Simulation summary

1. TcCsF6 [R-3m]: vdW-DF-C09 (remark: doubtful: the average over energy may be far from the value at the Fermi level itself, and can even change the other way) DOS within ~0.4 eV of EF 1.041 states/eV per atom
2. AgTi2ZrN [P4/mmm], neutral antisite Ti on the Ag sublattice, supercell size: 30 atoms: r2SCAN+D3(BJ)-ATM DOS within ~0.4 eV of EF 0.760 states/eV per atom
3. Ga2ZnMgSr [I-4m2]: r2SCAN DOS within ~0.4 eV of EF 0.386 states/eV per atom
4. TiRh3 [Pm-3m], Zr substituting for Ti, 12.5% Zr: PBEsol DOS within ~0.4 eV of EF 0.879 states/eV per atom
5. Ir3Pt [I4/mmm]: TM DOS within ~0.4 eV of EF 1.098 states/eV per atom
6. NbPd9Al2 [P4/mmm]: HSE06 DOS within ~0.4 eV of EF 0.277 states/eV per atom
7. D1a Cu4Ti: GAM DOS within ~0.4 eV of EF 0.591 states/eV per atom
8. Ga2AlPt3Zr3 [Amm2]: HSE06 DOS within ~0.4 eV of EF 0.206 states/eV per atom
9. Al9CoMoNb [P312], Ag substituting for Al (site 3 of 4), 1-in-27 replacement: PBEsol DOS within ~0.4 eV of EF 0.697 states/eV per atom
10. Ni2Rh3Hf3B [P-62m], neutral Ni-site vacancy, supercell size: 27 atoms: PBEsol DOS within ~0.4 eV of EF 0.498 states/eV per atom
11. Sc2TeSe [R3m]: r2SCAN DOS within ~0.4 eV of EF 0.440 states/eV per atom
12. AgPt3La2Si4 [P-4m2], neutral Si-site vacancy (site 1 of 3), supercell size: 40 atoms: r2SCAN+SOC DOS within ~0.4 eV of EF 0.446 states/eV per atom
13. GaPdRhTi [I-4m2], neutral antisite Ti on the Ga sublattice, supercell size: 32 atoms: r2SCAN (remark: doubtful: the average over energy may be far from the value at the Fermi level itself, and can even change the other way) DOS within ~0.4 eV of EF 0.518 states/eV per atom
14. Mo2WNb [P4/mmm], neutral W-site vacancy, supercell size: 32 atoms: HSE06 DOS within ~0.4 eV of EF 0.534 states/eV per atom
15. Sc8P3S4 [C2/m], neutral S vacancy (site 3 of 3), 30-atom cell: PBEsol DOS within ~0.4 eV of EF 0.449 states/eV per atom
16. CuSbSe [P213]: PBEsol DOS within ~0.4 eV of EF 0.461 states/eV per atom, Voigt–Reuss–Hill shear modulus 21.43 GPa, Young's modulus (Voigt–Reuss–Hill average) 59.05 GPa, elastic modulus C11 103.8 GPa, elastic modulus C12 68.99 GPa, elastic modulus C44 24.63 GPa
17. Y2HfZrN4 [P2/m]: mBEEF DOS within ~0.4 eV of EF 0.225 states/eV per atom
18. Ti8C4O3 [C2/m], neutral C self-interstitial, supercell size: 30 atoms: mBEEF DOS within ~0.4 eV of EF 0.358 states/eV per atom
19. TaCo3 [P63/mmc]: HSE06 DOS within ~0.4 eV of EF 0.525 states/eV per atom
20. 1T-palladium diselenide: SOGGA DOS within ~0.4 eV of EF 0.404 states/eV per atom
21. Fe2MnSi [Fm-3m], Zn substituting for Mn, dopant: Zn, 25%: HSEsol DOS within ~0.4 eV of EF 0.506 states/eV per atom, spin polarization ratio near the Fermi energy -39.84 %, net spin magnetic moment per cell 29.01 Bohr magnetons, largest local magnetic moment (spin contribution) 3.332 Bohr magnetons
22. Rh5MnSe8 [I-4m2]: PBEsol DOS within ~0.4 eV of EF 0.518 states/eV per atom, spin polarization ratio near the Fermi energy 6.06 %, largest local magnetic moment (spin contribution) 3.238 Bohr magnetons
23. ZnZr3O [Cmcm]: vdW-DF3-opt2 DOS within ~0.4 eV of EF 0.717 states/eV per atom
24. SnPt3Sr2 [R-3m], K substituting for Sr, 1-in-8 replacement: HSE06 DOS within ~0.4 eV of EF 0.335 states/eV per atom
25. Pd2LaMg10 [P-1], neutral Mg-site vacancy (10-fold site), supercell size: 26 atoms: PBEsol (remark: doubtful: it relaxed to a cell whose proportions differ from the given one's by over 8%) DOS within ~0.4 eV of EF 0.553 states/eV per atom
26. MoW2VSi8 [P4/mmm], neutral antisite Si on the Mo sublattice, supercell size: 48 atoms: r2SCAN+SOC DOS within ~0.4 eV of EF 0.244 states/eV per atom
27. CuGeAsS [R3m], P substituting for As, 25% P: HISS DOS within ~0.4 eV of EF 0.006 states/eV per atom
28. Co5Fe [P-62m]: N12 DOS within ~0.4 eV of EF 1.365 states/eV per atom, spin polarization ratio near the Fermi energy -29.58 %, largest local magnetic moment (spin contribution) 2.325 Bohr magnetons
29. SnGePbSi5 [Cm]: r2SCAN DOS within ~0.4 eV of EF 0.064 states/eV per atom
30. V2SiO5 [I41/amd], Zr substituting for vanadium, 1-in-8 replacement: PBEsol (remark: doubtful: the moment doesn't fit the electron count, so bands are partly filled on this k-mesh) DOS within ~0.4 eV of EF 0.552 states/eV per atom, spin polarization ratio near the Fermi energy 78.11 %, net spin magnetic moment per cell 12.6 Bohr magnetons, largest local magnetic moment (spin contribution) 1.581 Bohr magnetons
31. barium disilicide [P6/mmm]: r2SCAN+SOC DOS within ~0.4 eV of EF 0.520 states/eV per atom
32. Ta8W [I4/mmm], neutral W-on-Ta antisite (14-fold site), 27-atom cell: r2SCAN DOS within ~0.4 eV of EF 1.126 states/eV per atom